* amorphous Mo0.68Ni0.18P0.14 alloy: DFT-r2SCAN (remark: a learned potential made the glass) Young's modulus E 152.652 GPa
* a-Zr0.51Si0.29N0.2: DFT-r2SCAN (remark: a learned potential made the glass) Young's modulus E 127.502 GPa
* amorphous Fe0.7Si0.07B0.18P0.05 alloy: DFT-r2SCAN (remark: a learned potential made the glass) Young's modulus E 167.442 GPa
* CoFe6 in R-3m: DFT-r2SCAN elastic modulus 175 GPa, universal elastic anisotropy (AU) 1.3
* amorphous Fe0.73B0.27 alloy: DFT-r2SCAN (remark: a learned potential made the glass) Young's modulus E 161.815 GPa
* amorphous Fe0.66Si0.16B0.18 alloy: DFT-r2SCAN (remark: a learned potential made the glass) Young's modulus E 166.439 GPa